Task: estimate the r²SCAN+rVV10 result for Ti5CuNi2 (I4/mmm).
Answer: ΔE_f -0.11 eV atom⁻¹

Q: What does r2SCAN give for the neutral V_{Sr} defect in strontium copper fluoride (Sr2CuF6) (No. 64) (36-site supercell, all Δμ = 0 relative to the elemental phases) (remark: doubtful: it includes the strain energy of another functional's geometry)?
A: The energy of formation is 12.54 eV.

Task: estimate the r2SCAN result for the Zn_{Ge} defect (site 1 of 2) in hafnium cobalt germanide (HfCo4Ge6) (No. 121) (1/18 substitution).
Answer: average DOS within approximately ±0.4 eV of the Fermi level 0.474 states/eV per atom

Q: What does HSE06 give for a (110)-oriented surface of BaMg3 intermetallic (No. 225) (5.5 Å thick film) (remark: doubtful: it includes the strain energy of another functional's geometry)?
A: The surface energy γ is 0.43 J m⁻².

Task: estimate the r2SCAN result for the (10-10) surface of CaCuBi (P-62m) (18.6 Å film).
Answer: average nearest-neighbor distance 2.865 Å, distance between the top and bottom atomic planes of the slab 17.89 Å and minimum nearest-neighbour distance 2.503 Å

Q: What does HSE06 give for a (11-20)-oriented surface of Ru2Ni2Cu3 intermetallic (No. 160) (5.1 Å thick film)?
A: The theoretical band gap is 0.00 eV.

Q: What does Hartree-Fock+SOC give for the Cd_{Hg} defect in silver mercury indium telluride (AgHg2InTe4) (No. 121) (1/8 substitution)?
A: The theoretical max. energy gap near E_F is 5.436 eV and the theoretical energy gap between occupied and unoccupied states is 5.436 eV.

Task: estimate the WC result for a neutral Mg vacancy in Mg2ZrO4 (C2/m) (42-atom cell, from the pure elements) (remark: doubtful: it includes the strain energy of another functional's geometry).
Answer: energy of formation 8.68 eV

Task: estimate the HSE06 result for a (10-10)-oriented surface of YAu2In intermetallic (No. 194) (12.2 Å thick film).
Answer: E_vac − E_F 3.65 eV

Q: What does r2SCAN give for Co2AgSn4 intermetallic (No. 166)?
A: The average DOS within approximately ±0.2 eV of the Fermi level is 0.507 states/eV per atom.

Task: estimate the r2SCAN result for niobium iron phosphide (NbFeP) (No. 62).
Answer: average DOS within approximately ±0.4 eV of the Fermi level 0.422 states/eV per atom

Task: estimate the r2SCAN result for MoRu3 intermetallic (No. 63).
Answer: average volume per atom 14.0 Å³ per atom

Task: estimate the r2SCAN result for a (11-20)-oriented surface of UAuSn intermetallic (No. 194) (7.5 Å thick film).
Answer: surface energy γ 0.89 J m⁻²

Q: What does RS-DDH give for the neutral V_{Ge} defect in Cs2 Ge2 Hg3 S8 (No. 2) (30-atom supercell)?
A: The theoretical max. energy gap near E_F is 2.792 eV and the theoretical energy gap between occupied and unoccupied states is 2.792 eV.

Q: What does GFN1-xTB (tight binding) give for Al substituting for Si (next to 1 C) in Ge3SiC (Cm) (7.14% Al)?
A: The average DOS within approximately ±0.4 eV of the Fermi level is 0.086 states/eV per atom.

Q: What does SG4 give for the neutral V_{Cu} defect in Nb6NiCu intermetallic (No. 139) (32-atom supercell)?
A: The average DOS within approximately ±0.4 eV of the Fermi level is 1.009 states/eV per atom.